Simulation summary

Within r2SCAN+rVV10, monoclinic ZnBeTe₂ (Cm) (absolute temperature 300 K) is found to have a 50% thermal conductivity accumulation frequency of 39 cm^-1 and a 90% thermal conductivity accumulation frequency of 94 cm^-1. Within r2SCAN, trigonal indium tellurate (P321) (absolute temperature 600 K) is found to have a 50% thermal conductivity accumulation frequency of 53 cm^-1 and a 90% thermal conductivity accumulation frequency of 125 cm^-1. tetragonal silver indium telluride (I4̄2d) (absolute temperature 300 K) was studied in r2SCAN+rVV10, where its 50% thermal conductivity accumulation frequency equals 16 cm^-1 and its 90% thermal conductivity accumulation frequency equals 62 cm^-1. monoclinic ordered CaHf₀.₅Ti₀.₅O₃ (P2₁/c) (absolute temperature 300 K) was studied in r2SCAN, where its 50% thermal conductivity accumulation frequency equals 75 cm^-1 and its 90% thermal conductivity accumulation frequency equals 247 cm^-1. hexagonal Nd₃AgSiS₇ (P6₃) (absolute temperature 300 K) was studied in r2SCAN, where its 50% thermal conductivity accumulation frequency equals 44 cm^-1 and its 90% thermal conductivity accumulation frequency equals 97 cm^-1. Within r2SCAN, trigonal Ge₃Si₂O(PO₄)₆ (P3̄1c) (absolute temperature 300 K) is found to have a 50% thermal conductivity accumulation frequency of 60 cm^-1 and a 90% thermal conductivity accumulation frequency of 226 cm^-1. Within r2SCAN+U, monoclinic TaVO₄ (P2/c) (absolute temperature 300 K) is found to have a 50% thermal conductivity accumulation frequency of 69 cm^-1 and a 90% thermal conductivity accumulation frequency of 245 cm^-1. mawbyite (PbFe₂(AsO₄)₂(OH)₂) (absolute temperature 300 K) was studied in r2SCAN+U, where its 50% thermal conductivity accumulation frequency equals 55 cm^-1 and its 90% thermal conductivity accumulation frequency equals 259 cm^-1.